DFT results

formula  space group  case  functional  remark  result
amorphous gallium zinc oxide with an atomic Ga:Zn ratio of 1:2  -  O atom (bonded to 1 Ga and 2 Zn; 3.66 Å from the defect) at an O vacancy (charge 0; the missing O was bonded to 2 Ga and 1 Zn; nearest metals Zn at 1.5 Å, Ga at 1.9 Å, Ga at 2.4 Å, Zn at 3.2 Å and Zn at 3.4 Å)  LAK on r2SCAN geometries  such values missed their lab check; a learned potential made the glass  C_Q(¹⁷O) 4.96 MHz
monoclinic zirconia  P21/c  W on the Zr site (W_Zr), charge +1, spin 1/2, about C1 symmetry, nucleus: O with 1 W at 1.91 Å and 2 Zr at 2.18 to 2.21 Å, 1.91 Å from the atom with the most spin  DD-PBE0 on HSE06 geometries  -  ¹⁷O hyperfine coupling (Axx + Ayy + Azz)/3 3.17 MHz; uniaxial hyperfine constant b of the oxygen-17 nucleus (A∥ = a + 2b) -6.31 MHz; quadrupolar coupling constant χ of oxygen-17 2.73 MHz; spin-up minus spin-down electron count in the atom's Voronoi cell 0.033 electrons
hydroxylated hexagonal La2O3(0001), with 10.0 OH per nm²  -  reaction O-Ta(NMe2)4* + H2O → O-Ta(NMe2)3(OH)* + HNMe2 (co-reactant's ligand exchange; following O-H* + Ta(NMe2)5 → O-Ta(NMe2)4* + HNMe2; the grafted Ta is bonded to one O of the surface), 1.20 nm² cell  transition-state theory on RPBE//r2SCAN+rVV10  r2SCAN+rVV10 missed its lab check on barriers; a higher saddle may lie on the way; the barrier may be largely the molecule's release from another site  base-10 logarithm of the rate constant (s⁻¹) at 300 °C, with the adsorbed state as the initial state 5.6; base-10 logarithm of the rate constant (s⁻¹) at 400 °C, with the adsorbed state as the initial state 6.7
zirconium carbide  Fm-3m  vacancy-mediated migration of Mo, occupying the Zr lattice site, associated with a missing Zr atom  RPBE on r2SCAN geometries  not checked against measurements  impurity–vacancy binding energy (positive if attractive) 0.86 eV